First-principles data

cubic GaAs, B_Ga-V_Ga, charge -1, spin 1, about Cs symmetry, nucleus: As with 1 B at 2.16 Å and 3 Ga at 2.49 Å, 3.56 Å from the atom with the most spin; r²SCAN on HSE06 geometries (remark: the isotropic part lacks core polarization; in a test radical the isotropic part was over 25% off the all-electron value); A_iso(⁷⁵As) 19.5 MHz; ⁷⁵As anisotropic HFCC (A∥ − A_iso)/2 5.82 MHz